Calculated properties

r2SCAN+rVV10 run on La3CaSb4 (space group Pm-3m, cubic) finished: electrons per atom (filled shells, La 5d) = 2.0, electrons per atom (filled shells, La 4f) = 0.1, band centre from the Fermi level (filled shells, La 4f) = -0.70 eV, electrons per atom (filled shells, Sb 5s) = 1.6, band centre from the Fermi level (filled shells, Sb 5s) = -7.99 eV, electrons per atom (filled shells, Sb 5p) = 4.0